First-principles data

Within HSE06, interstitial Ag in alpha-quartz GeO2 [P3121] (remark: a lower state may be missing; a less sure level; may be too deep; less sure for a partly filled d or f shell; the host's gap may be too narrow; this method missed its lab check) is found to have an ε(1+/0) − E_v of 5.46 eV and an E_c − ε(1+/0) of 0.13 eV.
A copper atom occupying a cerium lattice site in ceria (CeO2) was studied in r2SCAN with HSE06 band edges (remark: less sure for a partly filled d or f shell; r2SCAN misplaces the host's 4f levels; a lower state may be missing; the host's gap may be too narrow; this method missed its lab check), where its ε(1−/2−) − E_v equals 1.99 eV, its E_c − ε(1−/2−) equals 1.63 eV, its ε(2−/3−) − E_v equals 3.00 eV and its E_c − ε(2−/3−) equals 0.63 eV.